DFT results

formula & case & theory & remark & result \\
\hline
amorphous InGaZnO_x (In/Ga/Zn molar ratio 1/4/1) & pristine structure & r²SCAN ΔSCF & such values missed their lab check; a learned potential made the glass & change in the mean binding-energy difference O 1s less In 3d (relative to crystalline In2O3, highest of 8 quenched samples) 0.31 eV; scatter (1σ) of the change in the mean binding-energy difference O 1s less In 3d (over 8 quenched samples) 0.06 eV; change in the mean binding-energy difference O 1s less Zn 2p (relative to crystalline ZnO, mean over 8 quenched samples) -0.18 eV; change in the mean binding-energy difference O 1s less Zn 2p (relative to crystalline ZnO, lowest of 8 quenched samples) -0.33 eV; change in the mean binding-energy difference O 1s less Zn 2p (relative to crystalline ZnO, highest of 8 quenched samples) -0.03 eV; scatter (1σ) of the change in the mean binding-energy difference O 1s less Zn 2p (over 8 quenched samples) 0.1 eV \\
amorphous indium gallium oxide with an atomic In:Ga ratio of 2:1 & non-defective cell, melt-quench realization 4 & r²SCAN ΔSCF & such values missed their lab check; a learned potential made the glass & change in the mean binding-energy difference O 1s less In 3d (relative to crystalline In2O3) -0.06 eV; change in the mean binding-energy difference O 1s less Ga 2p (relative to crystalline β-Ga2O3) -0.41 eV \\
amorphous indium zinc oxide with an atomic In:Zn ratio of 2:1 & non-defective cell, melt-quench realization 3 & r²SCAN ΔSCF & such values missed their lab check; a learned potential made the glass & change in the mean binding-energy difference O 1s less In 3d (relative to crystalline In2O3) -0.14 eV; change in the mean binding-energy difference O 1s less Zn 2p (relative to crystalline ZnO) -0.46 eV \\
amorphous In-Ga oxide (In:Ga = 1:2) & defect-free, quenched sample 5 & r²SCAN ΔSCF & such values missed their lab check; a learned potential made the glass & change in the mean binding-energy difference O 1s less In 3d (relative to crystalline In2O3) 0.08 eV; change in the mean binding-energy difference O 1s less Ga 2p (relative to crystalline β-Ga2O3) -0.30 eV \\